DFT results

compound & system & method & remark & smallest-magnitude principal value of the ¹⁷O hyperfine tensor [MHz] & ¹⁷O HFC principal value A$_{ii}$ (second largest in magnitude) [MHz] & oxygen-17 hyperfine interaction tensor eigenvalue farthest from zero [MHz] & core-polarisation term of the isotropic ¹⁷O HFCC [MHz] \\
\hline
monoclinic HfO$_2$ & (Si$_{\mathrm{Hf}}$–O$_{\mathrm{i}}$) defect complex, charge +1, spin 1/2, about C1 symmetry, nucleus: O with 3 Hf at 2.04 to 2.10 Å, 2.51 Å from the atom with the most spin & HSE06 & - & 0.94 & 1.39 & -10.9 & 2.96 \\
alpha-quartz SiO$_2$ & (F$_{\mathrm{i}}$–F$_{\mathrm{i}}$) defect complex, charge -1, spin 1/2, about C1 symmetry, nucleus: O with 2 Si at 1.66 to 1.85 Å, with the most spin & HSE06 & this charge is never the stable one; HSE06, which gave the structure, may spread the hole too far & 36.7 & 37.1 & -239 & 77.1 \\